We ran r²SCAN+rVV10 on single Mg atom on free-standing monolayer 1H-WSe2 with one Se of the top layer substituted by O (adatom arriving from the upper side, at its relaxed position) (remark: this method missed its lab check) and found that its Δz from the sheet mid-plane (positive upward) is 3.15 Å. When single Ni atom on freestanding 1H-MoS2 monolayer with two adjacent S vacancies in the top S layer (adatom arriving from the upper side, at its relaxed position) is calculated with r²SCAN+rVV10 (remark: this method missed its lab check), the Δz from the sheet mid-plane (positive upward) is 1.69 Å.